First-principles data

formula	space group	case	theory	remark	net spin moment of the cell [μB]	largest spin moment on one atom [μB]
SnMn2S6	#12	neutral Mn_i, supercell size: 27 atoms	r2SCAN+rVV10	doubtful: the moment doesn't fit the electron count, so bands are partly filled on this k-mesh	23.97	4.251
FrAg2CuSe2	C2/m	Mg substituting for Ag, 1 in 8	PBEsol	doubtful	0.303	0.026
RuAgF6	P-31c	Co substituting for Ru, 1 in 6	r2SCAN	-	17	1.818
AgC4NH3I	P-1	neutral I vacancy, 60-atom cell	LDA	-	0.976	0.046
Sr4HfO6	R-3c	neutral Sr vacancy (8-fold site), 44-atom cell	AM05	-	2	0.313
AgCNS	#15	Sb_S, on 1 of 8 sublattice sites	HLE17	-	0.996	0.302
beta-gallium(II) sulfide	#194	Ta_Ga, on 1 of 16 sublattice sites	Hartree-Fock	-	2	1.185
PtSn3S7Te	#160	Nb_Pt, on 1 of 4 sublattice sites	PBEsol	doubtful	0.500	0.186
zinc metasilicate (ZnSiO3)	#72	Sb_Si, on 1 of 12 sublattice sites	PBEsol	-	1	0.184
Mo2TiSe2Te4	#156	Br_Te (site 2 of 4), on 1 of 16 sublattice sites	rVV10	-	1	0.197
rutile SnO2	P42/mnm	Na substituting for Sn, 25% Na	WC	-	2.998	0.452
Al4InP5	#82	O_P (next to 4 Al), on 1 of 15 sublattice sites	LDA	doubtful	0.001	0.000
WMoO4	P-6m2	neutral Mo vacancy, under +2% of biaxial strain in the (0001) plane, 24-atom cell	r2SCAN	doubtful	0.131	0.039
potassium tantalate (KTaO3)	#15	Ca_K, on 1 of 8 sublattice sites	PBEsol	-	1	0.183
FeLiSiO4	#7	Ni_Li, on 1 of 4 sublattice sites	PBEsol	-	21	3.692
Cd8S3Se5	#156	Sb_Se (site 2 of 5), on 1 of 15 sublattice sites	r2SCAN	doubtful: the moment doesn't fit the electron count, so bands are partly filled on this k-mesh	0.556	0.170